{"compound": "Sn2P2Se6", "space_group": "Pc", "method": "r2SCAN+rVV10 and r2SCAN", "remark": "signs depend on the cell's orientation", "piezoelectric tensor component e31 [C m⁻²]": 0.44, "piezoelectric tensor component e32 [C m⁻²]": 0.57, "piezoelectric tensor component e33 [C m⁻²]": 1.27, "piezoelectric tensor component e35 [C m⁻²]": 0.03}
{"compound": "MoS4Se4W3", "space_group": "P-6m2", "method": "r2SCAN+rVV10 and r2SCAN", "remark": "signs depend on the cell's orientation", "piezoelectric tensor component e22 [C m⁻²]": -0.04}
{"compound": "CaFe4(PO4)4", "space_group": "P1", "method": "r2SCAN+U and HSE06", "remark": "signs depend on the cell's orientation", "piezoelectric tensor component e11 [C m⁻²]": -0.29, "piezoelectric tensor component e12 [C m⁻²]": -0.53, "piezoelectric tensor component e13 [C m⁻²]": -0.26, "piezoelectric tensor component e14 [C m⁻²]": 0.21, "piezoelectric tensor component e15 [C m⁻²]": 0.04, "piezoelectric tensor component e16 [C m⁻²]": 0.28}
{"compound": "BaTeF6", "space_group": "Fdd2", "method": "r2SCAN meta-GGA", "remark": "signs depend on the cell's orientation", "piezoelectric tensor component e15 [C m⁻²]": 0.17, "piezoelectric tensor component e24 [C m⁻²]": -0.02, "piezoelectric tensor component e31 [C m⁻²]": 0.36, "piezoelectric tensor component e32 [C m⁻²]": 0.19, "piezoelectric tensor component e33 [C m⁻²]": 0.75}
{"compound": "FeIn2Se3Te", "space_group": "P1", "method": "r2SCAN+rVV10 and PBEsol+U", "remark": "signs depend on the cell's orientation", "piezoelectric tensor component e21 [C m⁻²]": 0.01, "piezoelectric tensor component e22 [C m⁻²]": 0.00, "piezoelectric tensor component e23 [C m⁻²]": 0.02, "piezoelectric tensor component e24 [C m⁻²]": 0.08, "piezoelectric tensor component e25 [C m⁻²]": 0.08, "piezoelectric tensor component e26 [C m⁻²]": -0.01}
{"compound": "ordered CdSe0.5S0.5", "space_group": "P3m1", "method": "r2SCAN+rVV10 and r2SCAN", "remark": "signs depend on the cell's orientation", "piezoelectric tensor component e15 [C m⁻²]": 0.18, "piezoelectric tensor component e22 [C m⁻²]": -0.03, "piezoelectric tensor component e31 [C m⁻²]": 0.21, "piezoelectric tensor component e33 [C m⁻²]": -0.42}
{"compound": "BaCu2S3SeSn", "space_group": "P1", "method": "r2SCAN+rVV10 and r2SCAN", "remark": "signs depend on the cell's orientation", "piezoelectric tensor component e21 [C m⁻²]": 0.16, "piezoelectric tensor component e22 [C m⁻²]": -0.11, "piezoelectric tensor component e23 [C m⁻²]": 0.09, "piezoelectric tensor component e24 [C m⁻²]": -0.14, "piezoelectric tensor component e25 [C m⁻²]": 0.04, "piezoelectric tensor component e26 [C m⁻²]": 0.08}
{"compound": "Sn3GeO5", "space_group": "P21", "method": "r2SCAN meta-GGA", "remark": "signs depend on the cell's orientation", "piezoelectric tensor component e34 [C m⁻²]": -0.69, "piezoelectric tensor component e36 [C m⁻²]": 0.17}
{"compound": "As4FeSi4", "space_group": "P1", "method": "r2SCAN meta-GGA", "remark": "signs depend on the cell's orientation", "piezoelectric tensor component e31 [C m⁻²]": 0.01, "piezoelectric tensor component e32 [C m⁻²]": 0.01, "piezoelectric tensor component e33 [C m⁻²]": 0.08, "piezoelectric tensor component e34 [C m⁻²]": 0.10, "piezoelectric tensor component e35 [C m⁻²]": -0.14, "piezoelectric tensor component e36 [C m⁻²]": 0.04}
{"compound": "CuCoP2O7", "space_group": "P1", "method": "r2SCAN+U and HSE06", "remark": "signs depend on the cell's orientation", "piezoelectric tensor component e31 [C m⁻²]": 0.27, "piezoelectric tensor component e32 [C m⁻²]": -0.93, "piezoelectric tensor component e33 [C m⁻²]": 0.78, "piezoelectric tensor component e34 [C m⁻²]": -0.02, "piezoelectric tensor component e35 [C m⁻²]": 0.11, "piezoelectric tensor component e36 [C m⁻²]": -0.70}
{"compound": "Rb5Li6B11O22", "space_group": "C2", "method": "r2SCAN meta-GGA", "remark": "signs depend on the cell's orientation", "piezoelectric tensor component e14 [C m⁻²]": 0.07, "piezoelectric tensor component e16 [C m⁻²]": 0.02, "piezoelectric tensor component e21 [C m⁻²]": 0.19, "piezoelectric tensor component e22 [C m⁻²]": -0.03, "piezoelectric tensor component e23 [C m⁻²]": 0.18, "piezoelectric tensor component e25 [C m⁻²]": -0.02}
{"compound": "MnO12S3Ti", "space_group": "R3c", "method": "r2SCAN+U and HSE06", "remark": "signs depend on the cell's orientation", "piezoelectric tensor component e15 [C m⁻²]": 0.05, "piezoelectric tensor component e22 [C m⁻²]": 0.16, "piezoelectric tensor component e31 [C m⁻²]": -0.06, "piezoelectric tensor component e33 [C m⁻²]": -0.07}
{"compound": "HfAuIn", "space_group": "F-43m", "method": "r2SCAN meta-GGA", "remark": "signs depend on the cell's orientation", "piezoelectric tensor component e14 [C m⁻²]": 0.21}
{"compound": "BiAsN", "space_group": "Cm", "method": "r2SCAN+rVV10 and r2SCAN", "remark": "signs depend on the cell's orientation", "piezoelectric tensor component e11 [C m⁻²]": -0.06, "piezoelectric tensor component e12 [C m⁻²]": 0.04, "piezoelectric tensor component e13 [C m⁻²]": -0.03, "piezoelectric tensor component e15 [C m⁻²]": 0.03, "piezoelectric tensor component e24 [C m⁻²]": 0.02, "piezoelectric tensor component e26 [C m⁻²]": 0.05}
{"compound": "BCaGaO4", "space_group": "Ccc2", "method": "r2SCAN meta-GGA", "remark": "signs depend on the cell's orientation", "piezoelectric tensor component e15 [C m⁻²]": 0.07, "piezoelectric tensor component e24 [C m⁻²]": 0.11, "piezoelectric tensor component e31 [C m⁻²]": 0.30, "piezoelectric tensor component e32 [C m⁻²]": 0.47, "piezoelectric tensor component e33 [C m⁻²]": 0.01}
{"compound": "Ba2MoO5", "space_group": "Pna21", "method": "r2SCAN meta-GGA", "remark": "signs depend on the cell's orientation", "piezoelectric tensor component e15 [C m⁻²]": 0.34, "piezoelectric tensor component e24 [C m⁻²]": 0.07, "piezoelectric tensor component e31 [C m⁻²]": 1.36, "piezoelectric tensor component e32 [C m⁻²]": 0.36, "piezoelectric tensor component e33 [C m⁻²]": 2.67}
{"compound": "CsO5PV", "space_group": "P212121", "method": "r2SCAN+U and HSE06", "remark": "signs depend on the cell's orientation", "piezoelectric tensor component e14 [C m⁻²]": -0.06, "piezoelectric tensor component e25 [C m⁻²]": -0.08, "piezoelectric tensor component e36 [C m⁻²]": -0.03}
{"compound": "ordered Ga0.5Al0.5N", "space_group": "I-42d", "method": "r2SCAN meta-GGA", "remark": "signs depend on the cell's orientation", "piezoelectric tensor component e14 [C m⁻²]": 0.44, "piezoelectric tensor component e36 [C m⁻²]": 0.41}
{"compound": "CdN3O6Tl", "space_group": "R3", "method": "r2SCAN meta-GGA", "remark": "signs depend on the cell's orientation", "piezoelectric tensor component e11 [C m⁻²]": -0.14, "piezoelectric tensor component e14 [C m⁻²]": -0.02, "piezoelectric tensor component e15 [C m⁻²]": -0.05, "piezoelectric tensor component e22 [C m⁻²]": -0.01, "piezoelectric tensor component e31 [C m⁻²]": -0.17, "piezoelectric tensor component e33 [C m⁻²]": -0.18}
{"compound": "CdSTe4Zn4", "space_group": "Imm2", "method": "r2SCAN+rVV10 and r2SCAN", "remark": "signs depend on the cell's orientation", "piezoelectric tensor component e15 [C m⁻²]": -0.02, "piezoelectric tensor component e24 [C m⁻²]": 0.03, "piezoelectric tensor component e31 [C m⁻²]": 0.00, "piezoelectric tensor component e32 [C m⁻²]": 0.03, "piezoelectric tensor component e33 [C m⁻²]": 0.03}
{"compound": "SrLaAsTe", "space_group": "R3m", "method": "r2SCAN+rVV10 and r2SCAN", "remark": "signs depend on the cell's orientation", "piezoelectric tensor component e15 [C m⁻²]": -0.16, "piezoelectric tensor component e22 [C m⁻²]": 0.09, "piezoelectric tensor component e31 [C m⁻²]": -0.06, "piezoelectric tensor component e33 [C m⁻²]": 0.08}
{"compound": "AlNOZn", "space_group": "Pca21", "method": "r2SCAN meta-GGA", "remark": "signs depend on the cell's orientation", "piezoelectric tensor component e15 [C m⁻²]": -0.39, "piezoelectric tensor component e24 [C m⁻²]": -0.39, "piezoelectric tensor component e31 [C m⁻²]": -0.66, "piezoelectric tensor component e32 [C m⁻²]": -0.72, "piezoelectric tensor component e33 [C m⁻²]": 1.06}
{"compound": "K3B3O4(OH)4·2H2O", "space_group": "Cmc21", "method": "r2SCAN meta-GGA", "remark": "signs depend on the cell's orientation", "piezoelectric tensor component e15 [C m⁻²]": -0.18, "piezoelectric tensor component e24 [C m⁻²]": -0.13, "piezoelectric tensor component e31 [C m⁻²]": -0.13, "piezoelectric tensor component e32 [C m⁻²]": -0.10, "piezoelectric tensor component e33 [C m⁻²]": 0.23}
{"compound": "Cu8Fe2O21P4", "space_group": "C2", "method": "r2SCAN+U and HSE06", "remark": "signs depend on the cell's orientation", "piezoelectric tensor component e34 [C m⁻²]": -0.06, "piezoelectric tensor component e36 [C m⁻²]": 0.02}
{"compound": "GaScSe5Sr2", "space_group": "Cmc21", "method": "r2SCAN+rVV10 and r2SCAN", "remark": "signs depend on the cell's orientation", "piezoelectric tensor component e15 [C m⁻²]": 0.13, "piezoelectric tensor component e24 [C m⁻²]": -0.03, "piezoelectric tensor component e31 [C m⁻²]": 0.11, "piezoelectric tensor component e32 [C m⁻²]": 0.29, "piezoelectric tensor component e33 [C m⁻²]": 0.00}
{"compound": "N12P6SZn4", "space_group": "I-43m", "method": "r2SCAN meta-GGA", "remark": "signs depend on the cell's orientation", "piezoelectric tensor component e14 [C m⁻²]": 0.11}
{"compound": "YBi2NiO6", "space_group": "R3", "method": "r2SCAN+U and HSE06", "remark": "signs depend on the cell's orientation", "piezoelectric tensor component e11 [C m⁻²]": -1.48, "piezoelectric tensor component e14 [C m⁻²]": -0.96, "piezoelectric tensor component e15 [C m⁻²]": -0.76, "piezoelectric tensor component e22 [C m⁻²]": -0.84, "piezoelectric tensor component e31 [C m⁻²]": -1.53, "piezoelectric tensor component e33 [C m⁻²]": -0.19}
{"compound": "Ba2FNbO9P2", "space_group": "P21", "method": "r2SCAN meta-GGA", "remark": "signs depend on the cell's orientation", "piezoelectric tensor component e34 [C m⁻²]": 0.04, "piezoelectric tensor component e36 [C m⁻²]": 0.02}
{"compound": "Ag2Al2STe3", "space_group": "C2", "method": "r2SCAN+rVV10 and r2SCAN", "remark": "signs depend on the cell's orientation", "piezoelectric tensor component e14 [C m⁻²]": -0.06, "piezoelectric tensor component e16 [C m⁻²]": -0.10, "piezoelectric tensor component e21 [C m⁻²]": -0.13, "piezoelectric tensor component e22 [C m⁻²]": 0.03, "piezoelectric tensor component e23 [C m⁻²]": 0.26, "piezoelectric tensor component e25 [C m⁻²]": 0.09}
{"compound": "FeGeO6Sb", "space_group": "P42nm", "method": "r2SCAN+U and HSE06", "remark": "signs depend on the cell's orientation", "piezoelectric tensor component e15 [C m⁻²]": 0.08, "piezoelectric tensor component e31 [C m⁻²]": 0.04, "piezoelectric tensor component e33 [C m⁻²]": -0.03}
{"compound": "MnTe5Zn4", "space_group": "Cm", "method": "r2SCAN+rVV10 and PBEsol+U", "remark": "signs depend on the cell's orientation", "piezoelectric tensor component e31 [C m⁻²]": -0.02, "piezoelectric tensor component e32 [C m⁻²]": 0.06, "piezoelectric tensor component e33 [C m⁻²]": -0.02, "piezoelectric tensor component e35 [C m⁻²]": 0.02}
{"compound": "B21H18K", "space_group": "C2", "method": "r2SCAN meta-GGA", "remark": "signs depend on the cell's orientation", "piezoelectric tensor component e14 [C m⁻²]": -0.01, "piezoelectric tensor component e16 [C m⁻²]": -0.04, "piezoelectric tensor component e21 [C m⁻²]": -0.04, "piezoelectric tensor component e22 [C m⁻²]": -0.04, "piezoelectric tensor component e23 [C m⁻²]": -0.01, "piezoelectric tensor component e25 [C m⁻²]": 0.03}